[r²SCAN] Eu2GeO8Os (#5), at 600 K: lattice thermal conductivity = 2.0 W/mK, lattice thermal conductivity κ_l in the absence of isotopic disorder = 2.0 W/mK, κ_ph with boundary scattering for 100 nm grains = 1.7 W/mK, phononic thermal diffusivity = 0.66 mm²/s, isochoric heat capacity Cv = 3.02 MJ/(m³ K), anharmonic phonon line width in % of frequency (heat-capacity-weighted average) = 4.2
[r²SCAN] Ge2Hf3 (#127): vibrational free energy at 50 K = 27 meV per atom, vibrational free energy at 100 K = 23 meV per atom, vibrational free energy at 200 K = 3 meV per atom, vibrational free energy at 298 K = -28 meV per atom, vibrational free energy at 600 K = -169 meV per atom, vibrational free energy at 1000 K = -414 meV per atom
[r2SCAN+rVV10 and r2SCAN] KSnAs (P63mc): maximum thickness-shear electromechanical coupling coefficient k² = 1.5 %, maximum clamped-film piezoelectric constant e_31,f = 0.14 C m⁻², max. energy harvesting FoM = 0.27 GPa
[r²SCAN] Al2Ge2O7 (#14) (remark: without LO-TO splitting): highest optical phonon frequency at Γ = 1079 1/cm
[r2SCAN+rVV10] AcIS (#166), at 300 K: median speed of heat-carrying phonons along the lowest-κ direction = 0.70 km/s, median relaxation time τ of the heat carriers in the most thermally resistive direction = 46 ps
[r2SCAN+U] CrO8Sr4Ta (#65): average frequency weighted by the Sr partial VDOS = 137 1/cm, average frequency weighted by the Cr partial VDOS = 330 1/cm, average frequency weighted by the Ta partial VDOS = 192 1/cm, average frequency weighted by the O partial VDOS = 397 1/cm
[r2SCAN+rVV10 and HSE06] CaMnTe2 (#164): static k value = 16
[r2SCAN+rVV10] C2H10CdCl4N2 (P21/c): specific heat at constant volume at 298 K = 0.687 J/g·K